DFT results

| Crystal | Symmetry | Case | Theory | Result | experimental value |
|---|---|---|---|---|---|
| LuAgV4O12 | P-1, triclinic | - | PBEsol | a-axis lattice constant 5.565 Å; b-axis length 7.095 Å; c-axis length 7.154 Å; density 4.278 g cm⁻³; average nearest-neighbour interatomic distance 1.761 Å; smallest first-neighbour distance of oxygen 1.617 Å | - |
| Na2NiCl4 | I41/amd, tetragonal | collinear AFM, moments changing sign from one (001) plane to the next | PBEsol | a-axis lattice constant 7.775 Å; c-axis length 10.45 Å; density 2.592 g cm⁻³; average nearest-neighbour interatomic distance 2.386 Å | - |
| Ga2SeS | R3m | - | PBE+D3(BJ) | a-axis lattice constant 3.694 Å; c-axis length 23.40 Å; density 4.512 g cm⁻³; average nearest-neighbour interatomic distance 2.418 Å; smallest first-neighbour distance of gallium 2.382 Å; maximum first-shell bond length around gallium 2.458 Å | - |
| spinel ZnNi2O4 | - | - | PBEsol | a-axis lattice constant 8.159 Å; density 6.036 g cm⁻³; average nearest-neighbour interatomic distance 1.939 Å | - |
| ordered Zr0.5Ti0.5O2 | Pmmn, orthorhombic | - | PBE | a-axis lattice constant 3.478 Å; b-axis length 3.548 Å; c-axis length 10.57 Å; density 5.169 g cm⁻³; average nearest-neighbour interatomic distance 1.985 Å | Zr0.5Ti0.5O2 (orthorhombic, Pbcn): density = 5.15 g/cm³ (theoretical density from unit cell) |
| VReS4 | P-6m2, hexagonal | - | PBE+D3(BJ) | a-axis lattice constant 3.133 Å; c-axis length 11.42 Å; density 6.251 g cm⁻³; average nearest-neighbour interatomic distance 2.362 Å; smallest first-neighbour distance of rhenium 2.394 Å; maximum first-shell bond length around rhenium 2.394 Å | - |
| CdScInO4 | R3m, rhombohedral | uniaxial [0001] strain of +3% | PBE | a-axis lattice constant 3.463 Å; c-axis length 29.04 Å; density 5.552 g cm⁻³; average nearest-neighbour interatomic distance 2.149 Å; smallest first-neighbour distance of cadmium 2.220 Å; maximum first-shell bond length around cadmium 2.229 Å | - |
| Nb2WMo3 | Cmm2 | -2% biaxial strain in the (001) plane | PBE | a-axis lattice constant 3.141 Å; b-axis length 4.455 Å; c-axis length 13.88 Å; density 11.24 g cm⁻³; average nearest-neighbour interatomic distance 2.725 Å; smallest first-neighbour distance of tungsten 2.725 Å | - |
| Li2AgAl | Fm-3m, cubic | - | PBE | a-axis lattice constant 6.288 Å; density 3.973 g cm⁻³; average nearest-neighbour interatomic distance 2.723 Å | - |
| epsilon-Ag3Sn | Pmmn, orthorhombic | uniaxial [100] strain of +0.75% | PBE | a-axis lattice constant 4.925 Å; b-axis length 6.068 Å; c-axis length 5.212 Å; density 9.430 g cm⁻³; average nearest-neighbour interatomic distance 2.974 Å; smallest first-neighbour distance of silver 2.967 Å | Ag3Sn (Pmmn): a = 2.99, c = 4.81 Å (on the paper's own axes); unstrained Ag3Sn (Cu3Ti type (oP8), Pmmn): density = 9.93 g/cm³ |
| GeSiCSn | Pmm2, orthorhombic | - | PBE | a-axis lattice constant 3.177 Å; b-axis length 4.029 Å; c-axis length 5.858 Å; density 5.126 g cm⁻³; average nearest-neighbour interatomic distance 2.126 Å | - |
| MnPdCuGe | I41/amd, tetragonal | - | PBE | a-axis lattice constant 3.691 Å; c-axis length 33.82 Å | - |